crystal & symmetry & system & theory & average outward movement of the atoms coordinating the defect site [Å] & maximum host-atom displacement [Å] \\
\hline
CuPt₂Y & P4/mmm, tetragonal & neutral yttrium antisite on the copper site, supercell of 32 atoms & r²SCAN & 0.097 & 0.185 \\
InN₃Sc₂ & P4/mmm, tetragonal & neutral vacant indium site, supercell of 48 atoms & r²SCAN & 0.102 & 0.116 \\